DFT results

- AlCoAg14 (#65): hybrid DFT (HSE06) computed band gap 0.00 eV
- MgBe3Se4 (#215): evGW0@r2SCAN computed smallest direct gap 4.240 eV
- CAsF5N2OSe2 (P21/c): vdW-DF volume 16.8 Å³/atom
- Pd4SnSb (#99), same cell size and shape as Ag4SnSb: DFT (LDA) density of states within about 0.2 eV of the Fermi level 0.500 states/eV per atom
- SiGeSb2Se6 (#148), R-3 ordering, 0% unlike pairs: rev-vdW-DF2 formation energy -0.29 eV/atom
- MgCu2SiSSe3 (#8): DFT (r2SCAN) computed smallest direct gap 1.462 eV
- ReVS4 (R3m): PBEsol+DMFT largest lasting moment of a d shell in the paramagnet 0.378 μB, largest instantaneous moment of a d shell 1.827 μB, mass enhancement of the quasiparticles 1.119
- RbSiTe2 (#140): DFT (r2SCAN) computed band gap 0.00 eV
- CaAu2GeS2Se2 (P21212): DFT (r2SCAN) electron effective mass 0.37 m_e
- MgPb2Zn3Te6 (Pmm2): hybrid DFT (HSE06) density 5.489 g/cm³, mean distance to the nearest neighbour 2.781 Å, lattice constant a 4.526 Å, lattice constant b 4.531 Å, lattice constant c 20.66 Å, mean distance from the Pb site to its 4 nearest neighbours 3.129 Å
- hexagonal plutonium sesquioxide, +2.4% [11-20] uniaxial strain: hybrid DFT (HSE06) magnetic moment 2.00 μB/atom
- lithium ytterbium oxide (#166): DFT (r2SCAN) volume 11.4 Å³/atom